[PBEsol energies in the five-frequency model] Hf impurity in Rh at 770 °C and +0.2 GPa (remark: positive pressure is hydrostatic tension): activation energy Q for solute diffusion = 3.85 eV
[PBEsol energies in the five-frequency model] isolated Tl atom in bulk Cu at a temperature of 245 °C: activation energy Q for solute diffusion = 1.77 eV